DFT results

With vdW-DF-cx, we obtain for NiFe(100) in P4/nmm, #129 (6.1 Å thin film) an electron work function of 4.09 eV. Calculations on the point defect Cd_Ti in a sheet of TiZrTaSe6 (1 in every 4 substituted) with r²SCAN yield a substitution energy of 2.78 eV. With rVV10, we obtain for the point defect Te_V in 1T-vanadium disulfide (x_Te = 11.1%) an electronic DOS in a window of about ±0.4 eV centered on the Fermi energy of 0.676 states/eV per atom, a spin polarization P close to the Fermi level of 5.05 %, a total spin moment per cell of 1.519 μ_B and a largest single-site spin moment (m_max) of 0.526 μ_B. With rMS-RPBEl, we obtain for Au2GaSb(110) in I-42d, #122 (6.4 Å thin film) (remark: doubtful: it includes the strain energy of another functional's geometry) a surface energy of 0.31 J m⁻². Calculations on the (001) surface of CuGaOS in P21/c (14.7 Å film) with HSE06 yield an IP of 5.63 eV. Calculations on Hf2TiVN4(11-20) in R-3m, #166 (7.7 Å thin film) with r²SCAN yield a magnetic moment of 0.34 μB per atom. Calculations on Ta6OsRu in P4/mmm, #123 with PET-OMat-S (machine-learned potential) yield a V/N of 17.1 Å³ per atom. With GGA-PBEsol, we obtain for the point defect V_Au× in Li7AuN2 in Cmmm, #65 (40-atom supercell, elemental reference states) an E_form of 0.65 eV. Calculations on the point defect K_i× in K2AgCoH6 in P-3m1, #164 (30-atom supercell, elemental reference states) with r2SCAN+rVV10 (remark: doubtful: it includes the strain energy of another functional's geometry) yield an E_form of 1.15 eV. With HSE06, we obtain for Zn substituting for Li (4-fold site) in K2Li3I5 in C2/m (1 in 9) a lattice parameter along the a axis of 15.74 Å, a cell length b of 4.611 Å, a cell length c of 11.26 Å, an average of the 4 shortest interatomic distances from the doping site of 2.947 Å and a ΔV/V (per-atom volumes) of 1.767 %. Calculations on BaScAuS3 in P21/m with N12 yield a computed maximum gap around the Fermi energy of 0.227 eV and a computed E_LUMO − E_HOMO of 0.227 eV. With BEEF-vdW, we obtain for the (001) surface of PdAg2 in Pnma (13.6 Å film) (remark: doubtful: it includes the strain energy of another functional's geometry) a surface energy of 0.94 J m⁻². With BEEF-vdW, we obtain for ordered In0.5Ga0.5As in Cmmm, #65 a V/N of 28.5 Å³ per atom. With GAM, we obtain for VFe2SnPb2 in Amm2, #38 (remark: doubtful: it includes the strain energy of another functional's geometry) a formation energy of 0.45 eV/atom. Calculations on Co6HfZr2Si6 in I4/mmm, #139 with r2SCAN+rVV10 yield an electronic DOS in a window of about ±0.4 eV centered on the Fermi energy of 0.478 states/eV per atom. Calculations on the (11-20) surface of NaLiCuF6 in P312 (7.5 Å film) with GGA-PBEsol (remark: doubtful: this method may have relaxed the cell to another structure than the given one) yield an electron work function of 8.48 eV.